Q: What does DFT (PBEsol) give for Ti-doped polar orthorhombic Hf0.5Zr0.5O2 (Pca2₁) with Ti on 6.25% of cation sites (coherently strained (001) film, -1% biaxial, disorder represented by one Hf15Zr15Ti2O64 quasirandom cell, single ferroelectric domain, 1-axis long, 3-axis parallel to the fluorite-referenced polarization) (remark: not checked against measurements)?
A: The elastic stiffness constant C44 is 85 GPa, the elastic stiffness constant C55 is 90 GPa and the elastic stiffness constant C66 is 134 GPa.

Q: What does r2SCAN+rVV10 give for HNMe2 adsorbed on hydroxylated monoclinic ZrO2(-111), with 4.5 bridging OH per nm² (molecularly adsorbed at 0.75 per nm²)?
A: The Bader charge on the adsorbate (net, positive for electron loss) is 0.04 e and the adsorption-induced vacuum level shift is -0.36 eV.

Task: estimate the rev-vdW-DF2 result for the ligand detachment step on CoSi2(111) with Si termination (Co(CH3N(CH2)CH2CH2N(CH3)CH3)Cl2* → CoCl2* + CH3N(CH2)CH2CH2N(CH3)CH3*) (remark: this method puts whole depositions too far uphill).
Answer: reaction energy at infinite separation of the adsorbed species -0.49 eV

Q: What does r2SCAN+rVV10//rev-vdW-DF2 give for the reaction Ir(CO)* → Ir* + CO* on Ir(111) precovered with 5.8 CO per nm² (surface cell area 1.03 nm²) (remark: the same calculation in rev-vdW-DF2 missed its lab check on clean surfaces' barriers)?
A: The activation barrier relative to the adsorbed reactant is 0.81 eV and the change in transition-state energy from the clean surface, with both energies relative to the gas is 0.58 eV.

Q: What does rev-vdW-DF2 give for the band of the Si-H stretch of SiH bonded to three Si (4 modes per cell) at the reacting site after the step Si-H* + MoCl5 → Si-MoCl4* + HCl on dimerized Si(100) slab (2×1 reconstruction, one terminal H per dimer atom) (cell area 1.2 nm²) (remark: not checked against measurements; the product may have lower forms)?
A: The per-cell infrared absorption intensity for light polarized normal to the surface is 14 km/mol.

Task: estimate the RPBE//rev-vdW-DF2 result for Ru(CH2C(CH)CH2)(C6H6) adsorbed on Ru(0001) (remark: the same calculation in rev-vdW-DF2 missed its lab check).
Answer: E_f [reference phases: Ru(s), CH4(g), H2(g)] 11.94 eV

Q: What does DFT (r2SCAN) give for a Ga atom (bonded to 4 O; 3.17 Å from the defect) at an O vacancy holding two H (charge 0; as two H on metals; the missing O was bonded to 2 In and 1 Zn; nearest metals In at 2.0 Å, Zn at 2.1 Å, In at 2.1 Å, Zn at 3.6 Å and Zn at 3.6 Å) in amorphous InGaZnO4 of low density (5.53 g/cm³) (remark: not checked against measurements; a learned potential made the glass; with the core hole its sign may differ)?
A: The initial-state contribution to the Ga 1s binding energy shift from the average over Ga atoms in the defect-free film is -0.28 eV and the Ga 1s binding energy shift without final-state effects, relative to the same atom in the absence of the defect is 0.03 eV.

Q: What does rev-vdW-DF2//r2SCAN+rVV10 give for the reaction Si2H6(g) → SiH3* + SiH3* (dissociative adsorption; the two halves go to the two atoms of one dimer) at whichever two nearby dimer atoms give the lowest path (bare Ge and bare Ge) on clean Ge(001)-2×1, strained by −1.5% in its plane (2.48 nm² cell) (remark: not checked against measurements)?
A: The reactant adsorption energy (negative if bound) is -0.41 eV and the energy of the product relative to the separated reactants is -1.59 eV.

Q: What does PBEsol+SOC + Landauer transport give for the Σ59 (553)[1-10] symmetric tilt grain boundary in CsCl-type IrAl (remark: the same calculation in r2SCAN missed its lab check on pure metals' clean boundaries; may not be converged)?
A: The RA product is 10.3 fΩ m², the electron reflection coefficient R (mean) is 75.9 % and the specific Landauer conductance (per unit area) is 0.07389 ×10¹⁵ S/m².

Task: estimate the a collision-limit estimate on ωB97M(2)//PBE0-D3(BJ) result for the gas-phase reaction MoOCl4 → MoOCl3 + Cl (remark: not checked against measurements).
Answer: log10(k∞,max/s⁻¹) at 200 °C -4.2, log10(k∞,max/s⁻¹) at 300 °C -0.4 and log10(k∞,max/s⁻¹) at 400 °C 2.3

Q: What does r2SCAN + T-matrix and Boltzmann transport give for Mn on Mg's site in MgO in Fm-3m (charge +2, 3 unpaired electrons, no free-carrier scattering, 1e20 defects/cm³) (remark: this method missed its lab check on dopants that give free carriers; the defect's scattering is probably a little low; leaves out scattering by the defect's spin or reorientation)?
A: The average phonon-defect scattering rate at 2 THz due to force-constant changes only is 0.092 ns⁻¹, the average phonon-defect scattering rate at 3 THz due to force-constant changes only is 0.45 ns⁻¹, the average phonon-defect scattering rate at 4 THz due to force-constant changes only is 1.4 ns⁻¹, the average phonon-defect scattering rate at 6 THz due to force-constant changes only is 23 ns⁻¹, the average phonon-defect scattering rate at 8 THz due to force-constant changes only is 83 ns⁻¹ and the average phonon-defect scattering rate at 12 THz due to force-constant changes only is 140 ns⁻¹.

Task: estimate the a collision-limit estimate on r2SCAN-D4//PBE0-D3(BJ) result for the gas-phase reaction GaEtCl2 → GaEtCl + Cl (remark: not checked against measurements).
Answer: log10(k∞,max/s⁻¹) at 200 °C -28.7, log10(k∞,max/s⁻¹) at 300 °C -20.7 and log10(k∞,max/s⁻¹) at 400 °C -15.0

Task: estimate the dielectric-dependent range-separated hybrid r2SCAN result for Ga on Se's site in free-standing monolayer 2H-MoSe2.
Answer: lowest-energy charge state for a mid-gap Fermi level 0.00 e, maximum stable defect charge q_max 1 e and q_min (stable charge states) -1 e

Q: What does r2SCAN+rVV10//rev-vdW-DF2 give for the (10-10) surface of WAl5 in P6322 (outer planes as cut: Al3W/Al4/Al3W/Al2 at depths of 0.0/1.4/2.9/4.2 Å) (remark: not checked against measurements)?
A: The WF is 4.20 eV.

Q: What does r2SCAN+rVV10//rev-vdW-DF2 give for HN(CH3)2* → N(CH3)2* + H* on Mo(110) (remark: not checked against measurements)?
A: The reaction energy at infinite separation of the adsorbed species is -0.82 eV.

Q: What does rev-vdW-DF2//r2SCAN+rVV10 give for the reaction HfCp2Cl2 → Hf(C5H5)Cl2* + C5H5* (HfCp2Cl2 = dichlorobis(cyclopentadienyl)hafnium) on bare Cu(111) slab (0.88 nm² supercell) (remark: not checked against measurements)?
A: The ΔE_rxn (separated reactants → adsorbed products) is -0.62 eV.